Simulation summary

When a Zn atom (bonded to 4 O at 1.97 to 2.05 Å) in low-density a-InGaZnO₄ (ρ = 5.53 g/cm³) (sample 5, generated by quenching, no defect introduced) is calculated with r2SCAN (remark: such values missed their lab check; a learned potential made the glass), the ⁶⁷Zn quadrupole coupling C_Q (eQV_zz/h) is -17.2 MHz and the EFG asymmetry parameter η is 0.81.